Q: What does r2SCAN+rVV10 give for thallium bismuth sulfide (R3̄m)?
A: The magnetic moment per atom is 0.00 μB per atom.

Task: estimate the r²SCAN result for CsGaS₂-mC16.
Answer: magnetic moment per atom 0.00 μB per atom

Task: estimate the r²SCAN result for Y₁₂Ni₆Sn (Im3̄) (remark: the magnetic order is undecided).
Answer: magnetic moment per atom 0.09 μB per atom

Task: estimate the DFT-LDA result for PdSn₂ (I4₁/acd).
Answer: magnetic moment per atom 0.00 μB per atom

Task: estimate the r²SCAN result for KLuSe2 (R-3m).
Answer: magnetic moment per atom 0.00 μB per atom

Q: What does r2SCAN+rVV10 give for BaTl8 (I4/mmm)?
A: The magnetic moment per atom is 0.00 μB per atom.

Task: estimate the r²SCAN result for VCoOs (P6₃/mmc).
Answer: magnetic moment per atom 0.00 μB per atom

Q: What does HSE06+D3 give for HgGa₄As₄S (R3m)?
A: The magnetic moment per atom is 0.00 μB per atom.

Q: What does r2SCAN0 give for Ag₈Bi₇VF₃₂ (I4/mmm) (remark: the magnetic order is undecided)?
A: The magnetic moment per atom is 0.04 μB per atom.

Task: estimate the r2SCAN+rVV10 result for Y₃BiS₆ (P2₁/m).
Answer: magnetic moment per atom 0.00 μB per atom

Task: estimate the r²SCAN result for Zr8In4CN3 (P-3m1).
Answer: magnetic moment per atom 0.00 μB per atom

Q: What does r2SCAN+rVV10 give for La4Te3S (R-3m)?
A: The magnetic moment per atom is 0.00 μB per atom.

Task: estimate the r2SCAN+rVV10 result for ordered Mg₀.₂₅Zn₀.₇₅Te (Pmn2₁).
Answer: magnetic moment per atom 0.00 μB per atom

Q: What does r²SCAN give for Zn2BeO3 (Cmc21)?
A: The magnetic moment per atom is 0.00 μB per atom.

Q: What does r2SCAN+rVV10 give for B2 YMg?
A: The magnetic moment per atom is 0.00 μB per atom.

Task: estimate the r²SCAN result for Cs₂Bi₂O₅ (Imma).
Answer: magnetic moment per atom 0.00 μB per atom

Q: What does r²SCAN give for TaMo5 (Cmmm)?
A: The magnetic moment per atom is 0.00 μB per atom.

Task: estimate the r²SCAN result for BiScSe₃ (Pnma).
Answer: magnetic moment per atom 0.00 μB per atom

Task: estimate the r²SCAN result for V2AlN (P63/mmc).
Answer: magnetic moment per atom 0.00 μB per atom

Task: estimate the HSEsol result for Ga₁₆MoTe₇Se₃₂ (I4/m) (remark: the magnetic order is undecided).
Answer: magnetic moment per atom 0.07 μB per atom

Q: What does HSE give for PbTi3O7 (P21/m)?
A: The magnetic moment per atom is 0.00 μB per atom.

Q: What does r²SCAN give for UCo₂Ge₂ (C2/m)?
A: The magnetic moment per atom is 0.00 μB per atom.

Task: estimate the r²SCAN result for Fe₆Sn₂Si (P6̄2m).
Answer: magnetic moment per atom 1.52 μB per atom

Task: estimate the r2SCAN+rVV10 result for KLi₃Al₄Se₆ (C2/m).
Answer: magnetic moment per atom 0.00 μB per atom